Task: estimate the r²SCAN result for EuRe4B4 [P42212].
Answer: shear modulus of elasticity 130 GPa and Young's modulus E 333 GPa

Q: What does r²SCAN give for Zr3Hg [Pm-3n]?
A: The shear modulus of elasticity is 63 GPa and the Young's modulus E is 160 GPa.

Task: estimate the r²SCAN+rVV10 result for AgScTi2Te6 [P-31m].
Answer: shear modulus of elasticity 21 GPa and Young's modulus E 54 GPa

Task: estimate the r²SCAN result for HfHg [Imma].
Answer: shear modulus of elasticity 30 GPa and Young's modulus E 83 GPa